First-principles data

* Ca5B3N6 [No. 229]: r²SCAN, from the Fermi surface direction-averaged plasma frequency 1.94 eV
* MgSiAsP [No. 24], (102)-oriented surface: r²SCAN specific surface energy 0.82 J/m²
* AgSrP [No. 194]: r²SCAN mass density 5.38 g/cm3, energy relative to competing phases -56 meV atom⁻¹, E_coh 3.58 eV per atom
* Bi2Ca2Sr2O [No. 139], gap: own, wavelength: 248, period: 100, width: 30, height: 150: Meep, on r²SCAN with the gap of VASP's r²SCAN wire-grid polarization extinction ratio (PER) at 248 nm 30.7 dB, transmittance of the wire-grid polarizer at 248 nm 44 %
* ZrSrSi2O7 [No. 14]: r²SCAN+rVV10 (remark: without LO-TO splitting) highest-frequency Γ mode without LO–TO splitting 1110 cm⁻¹
* Al3YGe3 [No. 36], (110)-oriented surface: r²SCAN specific surface energy 0.84 J/m²
* CuBa2O2Cl [No. 166], (10-14)-oriented surface: r²SCAN ionization potential 3.45 eV
* TbScAgGa3 [P3m1]: r²SCAN mass density 7.35 g/cm3, energy relative to competing phases 18 meV atom⁻¹, electronic DOS g(EF) 0.21 per eV per atom
* NiTeO3 [No. 62], gap: HSE06, wavelength: 281, period: 113, width: 34, height: 170: r²SCAN+U with the gap of HSE06, with independent particles n (film, λ = 281 nm) 2.78, k (film, λ = 281 nm) 0.27
* Ti9SnO20 [C2/m]: HSE06 calculated band gap with SOC 3.44 eV
* HgPt4Sc5 [No. 123]: r²SCAN magnetization M 0.00 μB per atom
* CuY3O6 [No. 2]: r²SCAN+U mass density 5.50 g/cm3, energy relative to competing phases 34 meV atom⁻¹